DFT results

Formula, Symmetry, System, Method, Remark, Result, lab value
delafossite CuAlO2, #166, -, PBEsol, -, calculated smallest direct gap 2.491 eV, -
Ba2InSbO6, P4/mmm, -, SevenNet-l3i5 (machine-learned potential), -, formation energy -2.1 eV per atom, -
NbW, Cmmm, -, PBEsol, -, lowest optical phonon at the zone centre (negative if imaginary) 168.5 cm⁻¹, -
YCuTe2, #156, under biaxial strain of +2.4% in the (10-10) plane, PBEsol, -, "energy relative to the unstrained cell 8.960 meV/atom; mean in-plane stress, positive in tension 2.181 GPa", -
Ga6SbBi5, #8, "-4.5% strain along [010], no Poisson relaxation", rev-vdW-DF2, -, density of states within about 0.4 eV of the Fermi level 0.098 states/eV per atom, -
ordered Si0.5Ge0.5O2, #1, pressure: 4 GPa, PBEsol, -, calculated band gap 3.7 eV, -
VSnSe4, #164, -, PBE+D3(BJ), -, net magnetic moment 0.2 μB per atom, -
rutile-type ZnF2, -, [001] axis strained uniaxially by +3%, PBE, -, lattice constant a 4.735 Å; lattice constant c 3.275 Å; density 4.677 g/cm³; mean distance to the nearest neighbour 2.037 Å; shortest distance from F to its first shell of neighbours 2.037 Å; longest distance from F to its first shell of neighbours 2.097 Å, "unstrained ZnF2 (rutile, P42/mnm): a = 4.7, c = 3.13 Å; unstrained ZnF2 (tetragonal, P42/mnm): density = 4.95 g/cm³"
gamma-Si3N4, #227, -, GFN1-xTB (tight binding), -, energy relative to the P31c structure 30.77 meV/atom, -
InGa2Al2Sb5, #8, -, PET-OMAD-S (machine-learned potential), -, lowest optical phonon at the zone centre (negative if imaginary) 40.53 cm⁻¹, -
Mg2GeSiN4, #7, "+2.25% strain along [100], no Poisson relaxation", LDA, -, calculated band gap 3.5 eV, -
TiSiS2, #25, -, PBE+D3(BJ), -, formation energy -0.7 eV per atom, -
ScCuTi2O6, #121, -, r2SCAN, -, lattice constant a 5.242 Å; lattice constant c 7.652 Å; density 4.742 g/cm³; mean distance to the nearest neighbour 2.005 Å, -
Ca3Mn2O8, #166, -, PET-OMat-S (machine-learned potential), -, volume 13 Å³ per atom, -
BiSbSe2Te, -, "sheet, +0.75% biaxial strain in its plane", PET-OMat-S+D3(BJ) (machine-learned potential), -, lowest optical phonon at the zone centre (negative if imaginary) 47.76 cm⁻¹, -
tetragonal KNbO3, -, -, r2SCAN, -, calculated smallest direct gap 2.904 eV, -
LiAgF2, Cm, -0.8% uniaxial strain along [100], AM05, doubtful, hole mass (harmonic mean over directions) 3.836 m_e, -
InGaN2, P3m1, -, PBEsol, -, volume 13 Å³ per atom, -
GaAl2B3P6, #156, -, PBEsol, -, formation energy -0.2 eV per atom, -
Ag2Se, Cmce, -, LDA, -, bulk modulus 82 GPa, -
Sc2Pt3Si2, #55, under biaxial strain of +0.75% in the (010) plane, PBE, -, "density of states within about 0.4 eV of the Fermi level 0.251 states/eV per atom; energy relative to the unstrained cell 1.704 meV/atom; mean in-plane stress, positive in tension 2.201 GPa", -
CsRbSnBr6, #216, -, r2SCAN+D3(BJ), -, volume 34 Å³ per atom, -
L10 FePt, P4/mmm, +1.6% biaxial strain in the (001) plane, PBE, doubtful, energy relative to the unstrained cell 6.282 meV/atom, -
AuCd, #62, -, PBEsol, -, density of states within about 0.2 eV of the Fermi level 0.279 states/eV per atom, -
ordered W0.5Mo0.5N, #187, under biaxial strain of +1% in the (0001) plane, BLYP, -, volume 11 Å³ per atom, -
CsRb3H4, Pm-3m, +0.75% uniaxial strain along [110], HSE06@PBE, -, calculated band gap 3.4 eV, -
Ge5C3, #215, [001] axis strained uniaxially by +2%, LDA, without LO-TO splitting, highest zone-center phonon frequency 620 cm⁻¹, -
zinc-blende SiGe, F-43m, -, r2SCAN, -, volume 21 Å³ per atom, -
Pb2ZrGeO6, #25, -, LDA, -, calculated band gap 2.1 eV, -
ordered Hf0.5Ti0.5Si, #65, -, PBE, -, density of states within about 0.2 eV of the Fermi level 0.522 states/eV per atom, -
BaLaSn2O6, #155, -, r2SCAN+D3(BJ), -, density of states within about 0.2 eV of the Fermi level 0.102 states/eV per atom, -
RuRhAg2, #123, -, PBE, -, calculated band gap 0.0 eV, -